Within HSE06, the v_{Hf}–v_{O} complex in zircon-type hafnium silicate (charge -3, spin 1/2, about Cs symmetry, nucleus: O with 1 Si at 1.63 Å and 2 Hf at 2.12 to 2.29 Å, 3.31 Å from the atom with the most spin, mean of 2 alike) (remark: the sign means little, as η is near 1) is found to have an oxygen-17 quadrupole coupling constant (QCC) of 3.03 MHz and a η of 1.
Within DD-PBE0 on HSE06 geometries, a v_{Zr} center in zirconium silicate (I4₁/amd) (charge +1, spin 1/2, about C1 symmetry, nucleus: O with 1 Si at 1.63 Å and 2 Zr at 2.11 to 2.32 Å, 2.77 Å from the atom with the most spin) (remark: the state is in doubt; the sign means little, as η is near 1) is found to have an oxygen-17 quadrupole coupling constant (QCC) of 2.83 MHz.